Computed values

r2SCAN meta-GGA predicts that Y3Ni4Ge2Si2 (space group Immm) has a field gradient Vzz (Ni) of -2.75 ×10²¹ V/m², a field gradient's asymmetry (Ni) of 0.38, a quadrupole coupling size (Ni) of 10.8 MHz, a highest NQR line (Ni) of 5.50 MHz, a field gradient Vzz (Ge) of 9.51 ×10²¹ V/m² and a field gradient's asymmetry (Ge) of 0.94.
r²SCAN+rVV10 predicts that Cs2PbNb6Cl18 (space group R-3) has a band centre from the valence band top (filled shells, Nb 4d) of -3.10 eV, an electrons per atom (filled shells, Cl 3p) of 5.4 and a band centre from the valence band top (filled shells, Cl 3p) of -4.28 eV.